With r2SCAN, we obtain for CsIF<sub>6</sub> (No. 166) (remark: doubtful) an electron band mass of 2.98 m0.
With r²SCAN+D3(BJ), we obtain for Po<sub>3</sub>Se<sub>4</sub>S<sub>2</sub> (No. 1) (remark: doubtful) an electron band mass of 0.24 m0.